First-principles data

With MACE-MPA-0 (machine-learned potential), we obtain for MnFe₃Te₄ (P-43m) (remark: not the ground state) a Hill shear modulus of 14.43 GPa, a Young's modulus (Voigt–Reuss–Hill average) of 30.22 GPa, a second-order elastic constant C11 of 25.14 GPa, a second-order elastic constant C12 of 4.11 GPa, a second-order elastic constant C44 of 17.83 GPa and a highest Γ-point phonon frequency of the simulation cell of 208.3 1/cm.
With HSE12+SOC, we obtain for the (010) surface of NaLiZnSe2 (C2/m) (8.1 Å film) an IP of 5.6 eV.
Calculations on a neutral Au vacancy (next to 8 Ag and 4 Au) in Au₅Ag₄In₂ (Pbam) (44-atom cell, from the pure elements) with r2SCAN+D3(BJ) yield a formation energy of 0.8 eV.
With SOGGA11, we obtain for a neutral Nb vacancy in Y₃NbO₇ (C222₁) (44-atom cell) (remark: doubtful) a net spin magnetisation per cell of 0.996 μ_B and a largest on-site spin moment of 0.768 μ_B.
With r2SCAN+D3(BJ), we obtain for Ti substituting for Pd (site 2 of 2) in D022 NbPd3 (I4/mmm) (1 in 27) a ΔE_sub of 0.8 eV.
Experimentally, AgBr (Fm-3m) has a band gap of 2.8 eV. Calculations on rock salt AgBr with GGA-PBEsol yield a calculated widest DOS gap near the Fermi level E_F of 0.495 eV and a calculated electronic gap between occupied and empty levels of 0.495 eV.
Calculations on Ba₂Bi₂LiAgS₂Se₄ (Amm2) with PET-OMAD-S+D3(BJ) (machine-learned potential) yield an aggregate shear-wave velocity V_S of 2.001 km s⁻¹ and a Debye temperature derived from elastic moduli of 228.9 K.
With r²SCAN, we obtain for Cl at the O position (site 3 of 4) in orthorhombic Ca₃Mn₂O₇ (Cmc2₁) (1 in 28) (remark: not the ground state) a ΔE_sub of 3.1 eV.
With HSE, we obtain for Ag at the Cu position in Cu₂CdSiSe₂Te₂ (Fmm2) (10% Ag) a length of lattice vector a of 8.400 Å, a cell parameter along the b axis of 8.534 Å, a lattice parameter c of 11.49 Å, a mean dopant-site bond length (CN = 4) of 2.694 Å and a lattice volume change on a per-atom basis of 1.190 %.
In experiments on undoped V2O5 (Pmmn), the band gap is 2.23 eV. Calculations on Mg substituting for V in α-V2O5 (Pmmn) (25% Mg) with HSE (remark: doubtful: the cells may differ in a second way, such as a distortion that only some of them made, so their differences needn't come from the stated change) yield a calculated widest DOS gap near the Fermi level E_F of 2.091 eV, a calculated electronic gap between occupied and empty levels of 2.091 eV, a net spin magnetisation per cell of 1 μ_B and a largest on-site spin moment of 0.356 μ_B.
With r²SCAN, we obtain for Mg₂Au₉ (C2/m) a cell volume per atom of 17 Å³ per atom.
Calculations on CdHg₃Se₃S (R3m) with Stillinger-Weber (force field) yield a cell volume per atom of 27 Å³ per atom.